MoSi2WZr2 (C2/m, #12)
functional: AM05
remark: doubtful: it includes the strain energy of another functional's geometry
alloy formation enthalpy from the I4/mmm parent compounds ZrMoSi and ZrWSi: 0.88 meV per atom